Within r2SCAN, SrLa4Al4TiO15 (space group Cmmm) is found to have an n-type DOS effective mass of 5.3 m_0, an electron effective density of states (Nc) at 300 K of 3.1e+20 per cm³, an E_CB2 − E_CB1 of 0.07 eV, a valence-band hole effective mass of 1.8 m_0, a valence band DOS mass of 4.7 m_0 and an effective density of states in the valence band at 300 K of 2.5e+20 per cm³. Within r2SCAN, AlPdFeHf (space group F-43m) is found to have an interband imaginary permittivity ε″ at 0.5 eV of 77, an interband imaginary permittivity ε″ at 0.75 eV of 45, an interband imaginary permittivity ε″ at 1 eV of 31, an interband imaginary permittivity ε″ at 1.25 eV of 24, an interband imaginary permittivity ε″ at 1.5 eV of 20 and an interband imaginary permittivity ε″ at 2 eV of 15.